Crystal & Space group & Case & Theory & Remark & Surface energy [J/m2] \\
\hline
Zr6N & P-31m & (20-21) surface & r2SCAN+rVV10 & - & 2.14 \\
Nb3Sn & P42/n & (110) surface & r²SCAN & - & 1.18 \\
NbRuB (301) & #51 & - & r²SCAN & - & 3.07 \\
AgCd$_2$InSe$_4$ (101) & #121 & - & r²SCAN & - & 0.39 \\
NbAu$_2$ (11$\bar{2}$1) & #191 & - & r²SCAN & - & 1.86 \\
LiGe$_2$N$_3$ (010) & #36 & - & r2SCAN+rVV10 & - & 1.83 \\
chalcopyrite ZnSnP$_2$ (111) & - & - & r²SCAN & may be polar & 0.96 \\
Fe$_5$Al$_3$ (100) & #229 & - & r²SCAN & - & 2.02 \\
BaTa$_6$O$_{16}$ (031) & #38 & - & r²SCAN & - & 1.15 \\
Sr$_3$WN$_4$ (120) & #31 & - & r²SCAN & - & 0.76 \\
Zr3Co2Ge3 & Cmcm & (001) surface & r²SCAN & - & 1.86 \\
Sr$_3$CaHf$_4$O$_{12}$ (001) & #123 & - & r²SCAN & - & 1.21 \\